Computed values

formula; system; functional; remark; dissociation energy for release of a free N atom, defect charge q = +2 in both initial and final states [eV]; binding energy (positive if bound) relative to a free N atom (Fermi level at the VBM of monoclinic HfO2) [eV]
V_O–N complex near the m-HfO2(001)/a-SiO2 interface; 0.8 Å inside the m-HfO2 layer, measured from interface 2; HISS; "one site in one model; a lower state of another sort isn't counted; includes a wider rearrangement of the stack; not checked against measurements"; 2.67; 7.22